Computed values

The F–B complex (F_O–B_Mg) in MgO (Fm-3m) (charge 0, atom: O with 1 B at 1.46 Å and 5 Mg at 2.06 to 2.33 Å, 1.5 Å from the defect) was studied in r²SCAN ΔSCF (remark: such values missed their lab check), where its O 1s BE shift vs. pristine crystal equals 1.20 eV, its O 1s BE shift due to initial-state effects, relative to the perfect lattice equals 1.34 eV and its ΔE_B(O 1s) due to final-state effects (vs. the pristine host) equals -0.14 eV. The O atom (of those within 4 Å) whose 1s level changes most at interstitial H (charge -1) in a-In–Ga–Zn–O with cation ratio In:Ga:Zn = 2:1:2 was studied in LAK ΔSCF on r²SCAN geometries (remark: not checked against measurements; a learned potential made the glass; without the cell's charged background, about 0.2 eV higher per unit of positive charge; some sites aren't minima in HSE06; some sites include a lasting rearrangement of the glass; most sites probably have a lower form), where its average O 1s chemical shift from the mean oxygen binding energy in the defect-free film (28 sites) equals -0.41 eV, its ΔBE(O 1s) relative to the O mean in the defect-free film (min of 28 sites) equals -0.86 eV, its shift in O 1s core-electron binding energy (ΔCEBE) from the O average of the film without defects, maximum of 28 sites equals 0.89 eV, its chemical shift of the O 1s binding energy with respect to its average in the defect-free film, averaged over the 3 O atoms bound to 2 In and 2 Zn equals -0.44 eV, its mean O 1s core-level binding-energy shift over the 4 sites bonded to 3 In (relative to the O mean in the defect-free film) equals -0.70 eV and its mean shift in O 1s core-electron binding energy (ΔCEBE) across the 5 sites whose first coordination shell is 1 In, 1 Ga and 1 Zn, measured from the O average in the defect-free film equals -0.78 eV. An O atom (neighbours Ga at 1.93 Å (which has 4 O), Ga at 1.99 Å (5 O), Zn at 2.06 Å (4 O), In at 2.29 Å (6 O); 2.32 Å from the defect) at an O vacancy with one H 6.8 Å away (charge +1; as H on metal; the missing O was bonded to 2 In, 1 Ga and 1 Zn; the metals nearest to the vacant site are Zn at 1.9 Å, In at 1.9 Å, Ga at 2.3 Å, In at 2.5 Å and In at 3.4 Å) in a-In–Ga–Zn–O with cation ratio In:Ga:Zn = 3:2:1 was studied in r²SCAN ΔSCF (remark: not checked against measurements; a learned potential made the glass; includes a lasting rearrangement of the glass; without the cell's charged background, about 0.2 eV higher per unit of positive charge), where its O 1s core-level binding energy shift relative to the O average in the defect-free film equals 0.81 eV. Within r²SCAN ΔSCF, the O atom (of those within 4 Å) whose 1s level changes most at an O vacancy holding one H (charge -1; with two electrons trapped on metals) in amorphous Ga-Zn-O with Ga:Zn = 1:5 (remark: not checked against measurements; a learned potential made the glass; without the cell's charged background, about 0.2 eV higher per unit of positive charge; some sites may ionize in a larger cell; some sites aren't minima in HSE06; most sites are probably less stable than at charge +1) is found to have an average O 1s chemical shift from the mean oxygen binding energy in the defect-free film (25 sites) of -0.31 eV, a ΔBE(O 1s) relative to the O mean in the defect-free film (min of 25 sites) of -1.16 eV, a shift in O 1s core-electron binding energy (ΔCEBE) from the O average of the film without defects, maximum of 25 sites of 0.93 eV, a chemical shift of the O 1s binding energy with respect to its average in the defect-free film, averaged over the 3 O atoms bound to 1 Ga and 2 Zn of -0.78 eV, a chemical shift of the O 1s binding energy with respect to its average in the defect-free film, averaged over the 9 O atoms bound to 1 Ga and 3 Zn of -0.04 eV and a mean O 1s core-level binding-energy shift over the 7 sites bonded to 4 Zn (relative to the O mean in the defect-free film) of -0.47 eV. An O atom (bonded to 2 Hf at 2.12 to 2.26 Å and 2 Zr at 2.17 to 2.23 Å; 3.6 Å from the defect's centre; 4.1 Å into the orthorhombic Hf0.5Zr0.5O2 from the electrode's outer plane that the polarization points towards) at interstitial H (1.4 Å outside the electrode's outer plane that the polarization points towards) in a stack of orthorhombic Hf0.5Zr0.5O2 between W(001) electrodes was studied in LAK ΔSCF on r²SCAN geometries (remark: atoms' shifts narrowly missed their lab check; one small model of the interface; the shift's zero is unsure by a few tenths of an eV), where its O 1s BE shift with respect to the mean pristine orthorhombic Hf0.5Zr0.5O2 line between 3 and 5.5 Å from the metal equals 0.20 eV. Within r²SCAN ΔSCF on HSE06 geometries, an O atom (bonded to 1 Ga at 1.84 Å, 1 Zn at 1.98 Å and 1 In at 2.04 Å; 2.6 Å from the defect's centre; 6.4 Å into the amorphous InGaZnO4 from the other interface) at an O vacancy with added F (charge +1; 6.3 Å into the amorphous InGaZnO4 from the interface) in a stack of amorphous Al2O3/amorphous InGaZnO4 heterostructure (remark: atoms' shifts narrowly missed their lab check; one small model of the interface) is found to have a ΔBE(O 1s) vs. the interior mean of defect-free amorphous InGaZnO4 of 0.48 eV. The H–N complex (H_i–N_O) in rhombohedral perovskite LaAlO3 (charge 0, atom: O with 2 Al at 1.91 Å and 4 La at 2.44 to 2.82 Å, 4.7 Å from the defect) was studied in HSE06 ΔSCF on r²SCAN geometries (remark: such values missed their lab check), where its O 1s BE shift vs. pristine crystal equals 0.09 eV. An O atom (of a hydroxyl; neighbours Zn at 2.05 Å (which has 4 O), Zn at 2.06 Å (4 O), Zn at 2.09 Å (4 O); H at 1.005 Å; 1.0 Å from the defect) at interstitial H (charge +1; as a hydroxyl; nearest metals Zn at 2.3 Å, Zn at 2.4 Å, Zn at 2.8 Å, Zn at 2.9 Å and In at 2.9 Å) in a-In–Ga–Zn–O with cation ratio In:Ga:Zn = 1:3:6 was studied in LAK ΔSCF on r²SCAN geometries (remark: a learned potential made the glass; without the cell's charged background, about 0.2 eV higher per unit of positive charge), where its O 1s core-level binding energy shift relative to the O average in the defect-free film equals 1.47 eV. Within HSE06 ΔSCF on r²SCAN geometries, an O atom (neighbours In at 2.06 Å (which has 4 O), In at 2.07 Å (4 O), In at 2.17 Å (6 O); 2.48 Å from the defect) at an O vacancy (charge +2; the missing O was bonded to 3 In; nearest metals In at 2.1 Å, In at 2.2 Å, In at 2.4 Å, Ga at 3.2 Å and In at 3.3 Å) in InGaZnO4 in the amorphous phase (remark: not checked against measurements; a learned potential made the glass; without the cell's charged background, about 0.2 eV higher per unit of positive charge) is found to have an O 1s core-level binding energy shift relative to the O average in the defect-free film of 0.26 eV. An O atom (in C4FeO4; bonded to C; O-C 1.15 Å; one of 2 alike) of the adsorbed product of the step Fe(CO)5 → Fe(CO)4* + CO on α-cristobalite SiO2(101) with 4.9 Q³ silanols/nm² (adsorbate coverage of 0.61 per nm²) was studied in r²SCAN ΔSCF on r²SCAN+rVV10 geometries (remark: not checked against measurements; the product may have lower forms; less sure, as electrons probably drifted into a level that the hole pulls down), where its O 1s chemical shift referenced to gas-phase Fe(CO)5, mean of 5 O bonded to C equals -1.53 eV and its final-state component of the O 1s core-level shift (CLS) vs. O bonded to C in gas-phase Fe(CO)5, mean of 5 such atoms equals -0.64 eV. An O atom (bonded to 3 Hf at 2.00 to 2.20 Å; 2.7 Å from the defect's centre; 4.8 Å into the amorphous HfO2 from the SiO2/HfO2 interface nearest the channel's lower face) at interstitial H (charge -1; 3.7 Å into the amorphous HfO2 from the SiO2/HfO2 interface nearest the channel's lower face) in a stack of (110) silicon with HfO2 over an interlayer of SiO2 was studied in r²SCAN ΔSCF on HSE06 geometries (remark: atoms' shifts narrowly missed their lab check; one small model of the interface; includes a wider rearrangement of the stack; includes this model's interface dipole), where its O 1s binding energy shift with respect to the average peak position within the amorphous SiO2 on top of the channel without the defect equals -1.66 eV. A surface O atom (bonded to H and 2 La, and to Si of the adsorbate; donating an H bond to O; 0.2 Å above the adsorbate-free surface's top heavy atom) beside the adsorbed product of the step O-H* + Si2Cl6 → O-Si(SiCl3)Cl2* + HCl (SiCl3 = trichlorosilyl) on hydroxylated hexagonal La2O3(0001), with 10.0 OH per nm² (coverage 0.83 per nm²) was studied in PBEsol ΔSCF on r²SCAN+rVV10 geometries (remark: its lab check passed, but had no case like this; one of several forms of this termination; the surface is metastable, as it has a lower form; the substrate's O line converged slowly; the product may have lower forms; a little less sure, as it converged slowly), where its O 1s CLS relative to the substrate component equals 2.97 eV.